The reaction O-H* + Mo(NtBu)2(NMe2)2 → O-Mo(NtBu)2(NMe2)* + HNMe2 (Mo(NtBu)2(NMe2)2 = bis(tert-butylimido)bis(dimethylamido)molybdenum) at a full inhibitor layer of aniline (bound by aniline + OH* → C6H6N* + H2O; 4.5 per nm²) on amorphous Al2O3 with 7.2 OH/nm² (surface cell area 1.11 nm², p = 10 Pa) was studied in transition-state theory on r²SCAN+rVV10 (remark: not checked against measurements; a surface atom is drawn up, over an unknown barrier; crowded by its periodic images; from a constrained structure, not a true saddle; one patch of a glass that a learned potential made; the slab has a lower form; with estimated vibrations), where its log10 of the prefactor of the reaction from the adsorbed state in s⁻¹ (250 °C) equals 10.2 and its log10 of the rate constant of the reaction from the adsorbed state in s⁻¹ (250 °C) equals -89.4.
The reaction [C2H3O2]* + RuCpEt(CO)2 → [C2H3O2]Ru(C5H5)Et(CO)* + CO (RuCpEt(CO)2 = dicarbonyl(cyclopentadienyl)(ethyl)ruthenium) at a full inhibitor layer of acetic acid (bound by AcOH + NH2* → C2H3O2* + NH3; 4.3 per nm²), less one molecule per cell, on non-crystalline Si3N4 with 4.3 surface NH2 and 4.3 surface NH per square nanometer (surface cell area 1.16 nm², p = 10 Pa) was studied in transition-state theory on r²SCAN+rVV10 (remark: not checked against measurements; an unconfirmed saddle; its edge-sharing tetrahedra may be unusually reactive; one patch of a glass that a learned potential made; the slab has a lower form; with estimated vibrations), where its log10 of the prefactor of the reaction from the adsorbed state in s⁻¹ (250 °C) equals 11.1 and its log10 of the rate constant of the reaction from the adsorbed state in s⁻¹ (250 °C) equals -13.5.
Within transition-state theory on r²SCAN+rVV10, the reaction Ru(EtCp)2 → Ru(EtCp)* + EtCp* (Ru(EtCp)2 = bis(ethylcyclopentadienyl)ruthenium) on Ru(0001), with a quarter layer of O in hcp hollows (2×2) (1.01 nm² cell, gas at 10 Pa) (remark: this method missed its lab check on sticking probabilities; a structure isn't fully relaxed; crowded by its periodic images; the saddle may be that of another motion; with estimated vibrations) is found to have a log10 of the prefactor of the reaction from the adsorbed state in s⁻¹ (250 °C) of 13.7 and a log10 of the rate constant of the reaction from the adsorbed state in s⁻¹ (250 °C) of -2.9.
The reaction ethanedithiol → C2H5S2* + H* (by S-H scission; ethanedithiol = 1,2-ethanedithiol) on amorphous HfO2 with 6.7 OH/nm² (surface cell area 1.19 nm², p = 10 Pa) was studied in transition-state theory on r²SCAN+rVV10 (remark: this method missed its lab check on sticking probabilities; one patch of a glass that a learned potential made; with estimated vibrations), where its log10 of the prefactor of the reaction from the adsorbed state in s⁻¹ (250 °C) equals 12.5 and its log10 of the rate constant of the reaction from the adsorbed state in s⁻¹ (250 °C) equals 10.2.
Within transition-state theory on r²SCAN+rVV10, the reaction Ru(tmm)(CO)3 → C7H5O3Ru* + H* (by C-H scission; Ru(tmm)(CO)3 = tricarbonyl(trimethylenemethane)ruthenium) at a full inhibitor layer of (dimethylamino)trimethylsilane (bound by SiMe3(NMe2) → SiC5H14N* + ½ H2; 2.0 per nm²), less one molecule per cell, on clean tungsten (110) surface (surface cell area 1.48 nm², p = 10 Pa) (remark: not checked against measurements; with estimated vibrations) is found to have a log10 of the prefactor of the reaction from the adsorbed state in s⁻¹ (250 °C) of 13.1 and a log10 of the rate constant of the reaction from the adsorbed state in s⁻¹ (250 °C) of 10.5.
The reaction Ru(CO)3(tmm·H)* + H2 → RuH(CO)3* + tmm·H2 on non-crystalline Ta2O5 with 4.7 OH groups per square nanometre and Ru(CO)3(tmm·H) grafted onto O by reaction of Ru(tmm)(CO)3 with a surface O-H group (surface cell area 1.27 nm², p = 10 Pa) was studied in transition-state theory on r²SCAN+rVV10 (remark: not checked against measurements; one patch of a glass that a learned potential made; the slab has a lower form; with estimated vibrations), where its log10 of the prefactor of the reaction from the adsorbed state in s⁻¹ (250 °C) equals 10.3 and its log10 of the rate constant of the reaction from the adsorbed state in s⁻¹ (250 °C) equals -2.4.
The reaction O-H* + MoOF4 → O-MoOF3* + HF at a full inhibitor layer of acetic acid (bound by AcOH + OH* → C2H3O2* + H2O; 3.4 per nm²) on amorphous SiO2 with 4.1 OH/nm² (surface cell area 1.45 nm², p = 10 Pa) was studied in transition-state theory on r²SCAN+rVV10 (remark: not checked against measurements; one patch of a glass that a learned potential made; the slab has a lower form; with estimated vibrations), where its log10 of the prefactor of the reaction from the adsorbed state in s⁻¹ (400 °C) equals 13.2 and its log10 of the rate constant of the reaction from the adsorbed state in s⁻¹ (400 °C) equals -0.2.
Within transition-state theory on r²SCAN+rVV10, the reaction Ta(NMe2)5 → C10H29N5Ta* + H* (by C-H scission; Ta(NMe2)5 = pentakis(dimethylamido)tantalum) at a full inhibitor layer of butanethiol (bound by BuSH → C4H9S* + ½ H2; 6.1 per nm²) on clean copper (111) surface (surface cell area 1.48 nm², p = 10 Pa) (remark: not checked against measurements; a surface atom is drawn up, over an unknown barrier; from a constrained structure, not a true saddle; with estimated vibrations) is found to have a log10 of the prefactor of the reaction from the adsorbed state in s⁻¹ (250 °C) of 14.1 and a log10 of the rate constant of the reaction from the adsorbed state in s⁻¹ (250 °C) of -36.5.